DFT results

| compound | system | theory | remark | shortest N–Ti distance between the molecule and the surface (N in the molecule, Ti in the surface) [angstrom] | shortest Hf–C distance between the molecule and the surface (Hf in the molecule, C in the surface) [angstrom] | Δz of the precursor's Hf from the undisturbed layer's top heavy atom, positive above it [angstrom] | net molecular charge in the adsorbed state (Bader partitioning) [e] |
|---|---|---|---|---|---|---|---|
| bare TiC(100) | tetrakis(dimethylamido)hafnium adsorbed on a full inhibitor layer of butanethiol (bound by BuSH → C4H9S* + H*; 2.5 per nm²), less one molecule per cell,, 1.21 nm² cell | r2SCAN+rVV10 | crowded by its periodic images | 2.36 | 2.37 | -1.7 | -0.20 |